First-principles data

With r²SCAN, we obtain for RuCa2H6 [Fm-3m] (at 300 K) a lattice thermal conductivity of 16 W/(m K), an isotopically pure lattice thermal conductivity of 17 W/(m K), a lattice thermal diffusivity of 8.1 mm²/s and a heat capacity weighted anharmonic linewidth percent of frequency of 1.0. Calculations on KYBeF6 [P21/m] (at 300 K) with r²SCAN yield a lattice thermal conductivity (b) of 1.8 W/(m K) and a lattice thermal conductivity (c) of 1.1 W/(m K). Calculations on ScAgP2O7 [C2] (at 300 K) with r²SCAN yield a lattice thermal conductivity of 2.4 W/(m K), an isotopically pure lattice thermal conductivity of 2.4 W/(m K) and a heat capacity weighted anharmonic linewidth percent of frequency of 3.9. Calculations on kieserite-type MgSeO4·H2O [C2/c] (at 300 K) with r²SCAN yield a lattice thermal conductivity of 4.5 W/(m K), an isotopically pure lattice thermal conductivity of 4.5 W/(m K), a lattice thermal conductivity in 100 nm grains of 3.6 W/(m K), a lattice thermal diffusivity of 1.9 mm²/s and a heat capacity weighted anharmonic linewidth percent of frequency of 2.1. Calculations on Cu5Bi2B4O14 [P-1] (at 300 K) with r²SCAN yield a lattice thermal conductivity of 2.3 W/(m K), an isotopically pure lattice thermal conductivity of 2.4 W/(m K), a lattice thermal conductivity in 100 nm grains of 1.9 W/(m K), a lattice thermal diffusivity of 0.99 mm²/s and a heat capacity weighted anharmonic linewidth percent of frequency of 2.3. Calculations on BaHfP2O8 [P-3] (at 300 K) with r²SCAN yield a lattice thermal conductivity of 1.5 W/(m K), an isotopically pure lattice thermal conductivity of 1.5 W/(m K), a lattice thermal conductivity in 100 nm grains of 1.4 W/(m K) and a heat capacity weighted anharmonic linewidth percent of frequency of 3.9. With r²SCAN, we obtain for sodium sulphite [P-3] (at 300 K) a lattice thermal conductivity of 1.4 W/(m K), an isotopically pure lattice thermal conductivity of 1.4 W/(m K), a lattice thermal conductivity in 100 nm grains of 1.3 W/(m K), a lattice thermal diffusivity of 0.56 mm²/s and a heat capacity weighted anharmonic linewidth percent of frequency of 5.8. Calculations on Cs3B6H12S4Br [P6_3mc] (at 300 K) with r²SCAN yield a lattice thermal conductivity (a) of 0.33 W/(m K), a lattice thermal conductivity (b) of 0.33 W/(m K) and a lattice thermal conductivity (c) of 0.46 W/(m K). With r²SCAN, we obtain for magnesium carbodiimide [P6_3/mmc] (at 300 K) a lattice thermal conductivity (a) of 28 W/(m K), a lattice thermal conductivity (b) of 28 W/(m K) and a lattice thermal conductivity (c) of 25 W/(m K). With r²SCAN, we obtain for Mg4P6N12Se [I-43m] (at 300 K) a lattice thermal conductivity of 31 W/(m K), a lattice thermal conductivity in 100 nm grains of 9.8 W/(m K) and a lattice thermal diffusivity of 16 mm²/s. With r²SCAN+rVV10, we obtain for nickel(II) thiocyanate [C2/m] (at 300 K) a lattice thermal conductivity of 8.0 W/(m K), an isotopically pure lattice thermal conductivity of 8.1 W/(m K), a lattice thermal conductivity in 100 nm grains of 5.5 W/(m K), a lattice thermal diffusivity of 4.1 mm²/s and a heat capacity weighted anharmonic linewidth percent of frequency of 1.0. With r²SCAN, we obtain for PdBF5 [P4/n] (at 300 K) a lattice thermal conductivity (a) of 2.7 W/(m K), a lattice thermal conductivity (b) of 2.7 W/(m K) and a lattice thermal conductivity (c) of 4.0 W/(m K). Calculations on Mg4P6ON12 [I-43m] (at 300 K) with r²SCAN yield a lattice thermal conductivity of 39 W/(m K), a lattice thermal conductivity in 100 nm grains of 14 W/(m K) and a lattice thermal diffusivity of 19 mm²/s. Calculations on CGGG garnet (at 300 K) with r²SCAN yield a lattice thermal conductivity of 7.5 W/(m K), an isotopically pure lattice thermal conductivity of 7.5 W/(m K), a lattice thermal conductivity in 100 nm grains of 4.4 W/(m K), a lattice thermal diffusivity of 2.8 mm²/s, an isochoric heat capacity of 2.68 MJ/(m³ K) and a heat capacity weighted anharmonic linewidth percent of frequency of 1.4. With r²SCAN, we obtain for α-strontium orthophosphate [R-3m] (at 300 K) a lattice thermal conductivity (a) of 1.9 W/(m K) and a lattice thermal conductivity (b) of 1.9 W/(m K). With r²SCAN, we obtain for rubidium closo-dodecaborate [Fm-3] (at 300 K) a lattice thermal conductivity of 0.88 W/(m K), an isotopically pure lattice thermal conductivity of 0.89 W/(m K), a lattice thermal conductivity in 100 nm grains of 0.72 W/(m K), a lattice thermal diffusivity of 0.68 mm²/s and a heat capacity weighted anharmonic linewidth percent of frequency of 2.1. Calculations on BaCo(SO4)2 [P-1] (at 300 K) with r²SCAN+U yield a lattice thermal conductivity of 1.5 W/(m K), an isotopically pure lattice thermal conductivity of 1.5 W/(m K), a lattice thermal conductivity in 100 nm grains of 1.3 W/(m K), a lattice thermal diffusivity of 0.74 mm²/s and a heat capacity weighted anharmonic linewidth percent of frequency of 4.7. Calculations on cesium indium diphosphate [P2_1/c] (at 300 K) with r²SCAN yield a lattice thermal conductivity (a) of 0.87 W/(m K), a lattice thermal conductivity (b) of 0.83 W/(m K) and a lattice thermal conductivity (c) of 0.97 W/(m K). Calculations on Ba3RhC3N3 [P6_3/m] (at 300 K) with r²SCAN yield a lattice thermal conductivity of 2.2 W/(m K), an isotopically pure lattice thermal conductivity of 2.3 W/(m K), a lattice thermal conductivity in 100 nm grains of 1.6 W/(m K), a lattice thermal diffusivity of 1.5 mm²/s and a heat capacity weighted anharmonic linewidth percent of frequency of 2.1. With r²SCAN, we obtain for Sr2CN2Cl2 [C2/m] (at 600 K) a lattice thermal conductivity (a) of 2.7 W/(m K) and a lattice thermal conductivity (c) of 1.9 W/(m K). Calculations on BaZn2P2O8 [P2_1/c] (at 300 K) with r²SCAN yield a lattice thermal conductivity of 1.5 W/(m K), an isotopically pure lattice thermal conductivity of 1.5 W/(m K), a lattice thermal conductivity in 100 nm grains of 1.2 W/(m K), a lattice thermal diffusivity of 0.76 mm²/s and a heat capacity weighted anharmonic linewidth percent of frequency of 3.1. Calculations on KH2PO4 [Fdd2] (at 300 K) with r²SCAN yield a lattice thermal conductivity (b) of 2.5 W/(m K). In experiments on KH2PO4 (tetragonal, I-42d), the thermal conductivity is 1.34 W/(m K) (in the basal plane, 315 K). Calculations on A-site-ordered perovskite Cr4Mn3LaO12 (at 300 K) with r²SCAN+U yield a lattice thermal conductivity of 18 W/(m K), a lattice thermal conductivity in 100 nm grains of 7.7 W/(m K) and a lattice thermal diffusivity of 5.9 mm²/s. Calculations on magnesium dimolybdate [P2_1/c] (at 300 K) with r²SCAN yield a lattice thermal conductivity (a) of 1.8 W/(m K), a lattice thermal conductivity (b) of 1.8 W/(m K) and a lattice thermal conductivity (c) of 1.0 W/(m K).